DFT results

According to r2SCAN on HSE06 geometries, the complex formed by lanthanum substituting for aluminum and carbon substituting for oxygen in α-alumina in R-3c, no. 167 (charge +1, spin 1/2, about C1 symmetry, nucleus: O with 1 C at 1.45 Å and 2 Al at 1.86 to 1.98 Å, 1.45 Å from the atom with the most spin) (remark: this charge is never the stable one) has a ¹⁷O quadrupole coupling constant of -8.48 MHz and a net unpaired spin inside the atomic Voronoi polyhedron of 0.064 electrons. At the r2SCAN on HSE06 geometries level, Sc on Hf's site next to Sc on Hf's site in monoclinic HfO2 in P21/c (charge -1, spin 1/2, about C1 symmetry, nucleus: O with 2 Hf at 2.02 to 2.11 Å and 1 Sc at 2.06 Å, 2.77 Å from the atom with the most spin) (remark: this charge is never the stable one) shows a ¹⁷O quadrupole coupling constant of 0.80 MHz and a net unpaired spin inside the atomic Voronoi polyhedron of 0.044 electrons.